Simulation summary

crystal	space group	system	method	remark	result
rhombohedral AlO3Ti	R-3	+0.5% biaxial strain in the (0001) plane	MACE-MPA-0 (machine-learned potential)	-	lowest optical phonon at the zone centre (negative if imaginary) 170.8 cm⁻¹
cubic HgV3	Pm-3n	-	DFT-r2SCAN	doubtful	lowest optical phonon at the zone centre (negative if imaginary) 96.23 cm⁻¹
Fr2CuAgTiS4	C222	+2% uniaxial strain along [010], other dimensions held	DFT-PBEsol	-	lowest optical phonon at the zone centre (negative if imaginary) 19.10 cm⁻¹; mean electronic relative permittivity 5.529; long-wavelength refractive index (mean over directions) 2.352
rhombohedral AlB2BaGaO7	R3	-	DFT-r2SCAN	-	lowest optical phonon at the zone centre (negative if imaginary) 10.64 cm⁻¹; mean electronic relative permittivity 2.480; long-wavelength refractive index (mean over directions) 1.575; birefringence (extraordinary less ordinary index) -0.065